First-principles data

Within r2SCAN, fcc Rh(100) roughened by a compact island of about half a monolayer of its own atoms (periodic surface cell of 116 Å²) (remark: not checked against measurements) is found to have a share of surface-reflected electrons that conserve k∥ of 0.33 and a R_inter (fraction of electrons reflected into another band) of 0.43.
Within LAK on r2SCAN geometries, an In atom (bonded to 5 O; to 6 O without the defect; 2.73 Å from the defect) at an O vacancy holding two H (charge +2; as one H on metal and a hydroxyl; the missing O was bonded to 2 In and 1 Zn; nearest metals In at 2.0 Å, In at 2.3 Å, Zn at 2.7 Å, Ga at 3.4 Å and Ga at 3.6 Å) in amorphous InGaZnO4 (remark: such values missed their lab check, which had only other elements; a learned potential made the glass; the structure isn't a minimum in HSE06) is found to have an indium-115 quadrupolar coupling C_Q of 117 MHz.
Within ωB97X-D3(BJ), gaseous CF3CF=CHF (name: (Z)-1,2,3,3,3-pentafluoropropene) is found to have a zero-point energy of 1.161 eV.
Within a collision-limit estimate on CCSD(T)//PBE0-D3(BJ), the gas-phase reaction Se(iBu)2 → Se(iBu) + iBu (remark: not checked against measurements) is found to have a log₁₀ of the upper-bound high-pressure-limit rate coefficient in s⁻¹ at 200 °C of -9.6, a log₁₀ of the upper-bound high-pressure-limit rate coefficient in s⁻¹ at 300 °C of -4.3 and a log₁₀ of the upper-bound high-pressure-limit rate coefficient in s⁻¹ at 400 °C of -0.6.